Eu2CdAs2 in Cmc21, #36, (100) slab, Eu2CdAs2 termination above Eu2CdAs2 by r2SCAN+rVV10 -> tensile surface stress averaged over directions 0.3 N/m
GaSb, Br migration by the interstitial mechanism, zinc-blende, charge +1 by RPA+ on r2SCAN's orbitals (remark: The final single points moved r2SCAN's barrier by -0.14 eV, so it depends on the k-points, or on which electronic state a run finds; not checked against measurements) -> migration barrier (in all three dimensions) 1.17 eV
BaY2O4 (barium yttrium oxide) in Pnma, #62, (001) slab, O termination above O and Ba, from the bulk band edges by HSE06 -> ionization potential 5.77 eV
perovskite BaZrS3 in Pnma by r2SCAN+rVV10 -> volume 24.9 Å³/atom
delta-Pd2Al3 in P-3m1, #164, paired Al-on-Pd and Pd-on-Al antisites, charge: 0 by r²SCAN -> energy to exchange two nearby atoms 1.99 eV
Ga4Sb3As in P-43m, #215, (210) slab, Ga termination above SbAs, from the bulk band edges by r2SCAN+rVV10 -> ionization potential 4.59 eV
Ba2PdP3 in P21/c, (001) surface, ending in Ba over 2 P by r2SCAN+rVV10 -> outer atoms move out from slab middle (Ba) -0.13 Å
Sc2CF2 in P-3m1, #164, C-on-F antisite defect (C_F) by r2SCAN+rVV10 with HSE06 band edges (remark: further charges may be stable) -> zero phonon line (electron capture at charge +2) 0.95 eV, relaxation energy (electron capture at charge +2) 0.42 eV, mean phonon energy (electron capture at charge +2) 54 meV, lower bound on the Huang Rhys factor (electron capture at charge +2) 7.7, classical barrier to nonradiative capture (electron capture at charge +2) 0.17 eV, emission peak if radiative (electron capture at charge +2) 0.54 eV
β-silicon nitride, vacancy-P pair (Va_Si–P_Si) by HSE06 (remark: the host may rearrange around P_Si–v_Si(+1); the host may rearrange around P_Si–v_Si(0); P_Si–v_Si can rearrange into a lower defect) -> transition level above valence band (+1/0) 0.23 eV, transition level below conduction band (+1/0) 5.54 eV
Ba3BiRu2O9 in C2/c, #15, (001) slab, half a plane of Bi termination above O, from the bulk band edges by HSE06 -> electron affinity 2.37 eV
InAl3N4 in Cm, #8, vacant N site (Va_N), 2a site at (0.42, 0, 0.73) by DD-RSH-CAM (remark: further charges may be stable) -> transition level above valence band (+3/+2) 0.06 eV, transition level below conduction band (+3/+2) 4.03 eV, transition level above valence band (+2/+1) 0.41 eV, transition level below conduction band (+2/+1) 3.68 eV, transition level above valence band (+1/0) 4.05 eV, transition level below conduction band (+1/0) 0.04 eV
monoclinic hafnium oxide in P21/c, #14, Lu-La pair (Lu_Hf–La_Hf) by r²SCAN (remark: the host may rearrange around La_Hf–Lu_Hf(0)) -> transition level above valence band (0/-2) 0.35 eV
Ta3O6N in Cm, #8, vacant O site (Va_O), 2a site at (0.97, 0, 0.57) by HSE06 (remark: further charges may be stable; By its imaginary polar vibration the perfect crystal would distort at 0 K, and these numbers are for the undistorted form) -> transition level above valence band (+2/+1) 3.31 eV, transition level below conduction band (+2/+1) 0.01 eV, transition level above valence band (+1/0) 3.33 eV, transition level below conduction band (+1/0) 0.00 eV
Zr2Si0.75Co0.25 in I4/mcm, random alloy by r²SCAN -> volume 19.2 Å³/atom
tetragonal bismuth oxychloride in P4/nmm, #129, Se replacing Cl (Se_Cl) by r2SCAN+rVV10 with HSE06 band edges -> zero phonon line (electron capture at charge 0) 2.19 eV, relaxation energy (electron capture at charge 0) 0.67 eV, mean phonon energy (electron capture at charge 0) 30 meV, lower bound on the Huang Rhys factor (electron capture at charge 0) 21.9, classical barrier to nonradiative capture (electron capture at charge 0) 0.87 eV, emission peak if radiative (electron capture at charge 0) 1.52 eV
PtTeSe4 in C2/m, #12, native Se interstitial (Se_i) by r2SCAN+rVV10 with HSE06 band edges (remark: further charges may be stable) -> transition level above valence band (0/-2) 0.10 eV, transition level below conduction band (0/-2) 0.32 eV
MgPSeS2 in C2/m, #12, Br replacing S (Br_S), in the growth limit that most favours this defect by r2SCAN+rVV10 with HSE06 band edges -> formation energy with Fermi level in mid gap 1.53 eV
Zn2SnSiP4 in I-4, #82, As replacing Si (As_Si) by r2SCAN with HSE06 band edges -> zero phonon line (hole capture at charge 0) 1.30 eV, relaxation energy (hole capture at charge 0) 0.20 eV, mean phonon energy (hole capture at charge 0) 34 meV, lower bound on the Huang Rhys factor (hole capture at charge 0) 5.9, classical barrier to nonradiative capture (hole capture at charge 0) 1.53 eV, emission peak if radiative (hole capture at charge 0) 1.11 eV
4H-silicon carbide in P63mc, #186, N-S pair (N_i–S_C) by HSE06 (remark: N_i can rearrange into a lower defect) -> binding energy (positive if they attract) (Fermi level at the valence band's top) -1.97 eV, binding energy (positive if they attract) (Fermi level at mid-gap) 0.68 eV, binding energy (positive if they attract) (Fermi level at the conduction band's bottom) 0.80 eV, binding energy (positive if they attract) (between neutral defects) 1.56 eV
AgSnO(AsO4) in C2/c, #15, (110) slab, O termination above AgOAs by r²SCAN -> tensile surface stress averaged over directions 1.5 N/m
CrxZr1−xN (x = 0.25) in Fm-3m, #225, substitutionally disordered alloy by r²SCAN -> formation energy -1.59 eV/atom
orthorhombic dicalcium silicide, Y replacing Ca (Y_Ca), multiplicity 4, Wyckoff letter c, fractional position 0.15, 0.25, 0.58 by r2SCAN with HSE06 band edges (remark: further charges may be stable) -> transition level above valence band (+1/0) 0.70 eV, transition level below conduction band (+1/0) 0.01 eV
HfxCr1−xSe2 (x = 0.762) in P-3m1, #164, substitutionally disordered alloy by r2SCAN+rVV10 -> mixing energy 22.3 meV/atom, interaction parameter 0.369 eV per shared site, net spin moment 0.21 μB/atom, density 7.07 g/cm³, volume above Vegard's law 0.1 %
Ba5V5O14 in P-3m1, #164, (01-11) slab, Ba termination above O, from the bulk band edges by HSE06 -> ionization potential 2.38 eV
BaCu2GeS4 in P3_121, trigonal, Nd dopant on a Cu site by HSE06 (remark: 4f levels left out) -> transition level above valence band (+2/0) 1.31 eV, transition level below conduction band (+2/0) 1.08 eV, transition level above valence band (0/-2) 2.08 eV, transition level below conduction band (0/-2) 0.30 eV
BaCaFeF7 in P2/c, #13, (001) slab, 3 F termination above Ba by r2SCAN+U -> calculated gap at face 3.92 eV
BaAg2As2 in I4/mmm, #139, (101) slab, As termination above Ag by r²SCAN -> surface energy 0.63 J/m2
quartz (silica) in P3221, #154, Hf-Ga pair (Hf_Si–Ga_Si) by HSE06 (remark: Ga_Si–Hf_Si(+1) has rearranged away from the named sites; the host may rearrange around Ga_Si–Hf_Si(+1)) -> binding energy (positive if they attract) (Ga_Si(+1) + Hf_Si(0) → Ga_Si–Hf_Si(+1)) 0.39 eV
Ca2PdPtZn in Imm2, #44, (010) slab, Ca termination above PdPtZn by r²SCAN -> outer atoms move out from slab middle (Ca) -0.14 Å
Ca5Bi3F in I4/mcm, Te on Bi's site, site 8h at 0.34 0.84 0 by r2SCAN+rVV10 with HSE06 band edges -> transition level above valence band (+1/0) 0.42 eV, transition level below conduction band (+1/0) 0.01 eV
Cu2GaAlSe4 in I-42m, #121, (103) slab, half a plane of Cu termination above Se and Ga, from the bulk band edges by r²SCAN -> ionization potential 4.92 eV
PtGeSe in Pca21, #29, (021) slab, Se termination above Pt, Se, half a plane of Ge, Pt and Se, from the bulk band edges by r²SCAN -> ionization potential 5.37 eV